DFT results

r²SCAN predicts that Si-site Mg at the (110) twin boundary in NiSi (MnP structure type) (solute on the Si site 3.3 Å away from the interface plane, boundary area of 0.68 nm² per solute atom) (remark: not checked against measurements) has a segregation energy E_seg (zero: solute substituting in bulk NiSi, negative: bound) of 0.01 eV.
r2SCAN+rVV10 predicts that Ni substituting for Si at the coincidence interface of Pnma NiSi(010) with two sheets of graphene (substituting on the most compressed Si site, one antisite atom per 1.13 nm², matched at 4:21 surface cells, rotated by 12.6°, graphene strained by 2.4% and 1%) (remark: not checked against measurements; an idealized interface, with no sites tried inside the graphene) has a segregation energy E_seg (zero: solute substituting in bulk NiSi, negative: bound) of 0.15 eV.